Calculated properties

With DFT (LDA), we obtain for a Hf_Y center (site 1 of 3) in N₂ScY [#156] (substituted fraction x = 1/9) a unit cell dimension a of 3.265 angstrom, a cell parameter along the c axis of 15.95 angstrom, an average distance from the dopant site to its 6 nearest neighbors of 2.225 angstrom and a change in cell volume per atom of -1.272 %.
Calculations on the (110) surface of chalcopyrite copper indium telluride (t_film = 6.5 Å) with DFT-PBEsol yield an EA of 4.4 eV.